First-principles data

| Crystal | System | Functional | Remark | Binding energy relative to 2 separated F interstitials 5.2 Å deep in amorphous HfO2 (positive for binding), with the Fermi level at the a-HfO2 VBM [eV] | Eb (positive = bound) vs. 2 isolated interstitial F atoms 5.2 Å into a-HfO2, EF at midgap of a-HfO2 [eV] |
|---|---|---|---|---|---|
| complex of one oxygen vacancy and 2 fluorine atoms near the a-HfO2/a-Al2O3 interface | 0.1 Å into the amorphous Al2O3 from interface 1 | HSE06 | one site in one model; the defect moves or rebonds away from this site; a lower structure may be missing; includes a wider rearrangement of the stack; its depth differs with its charge; not checked against measurements | 3.28 | 0.59 |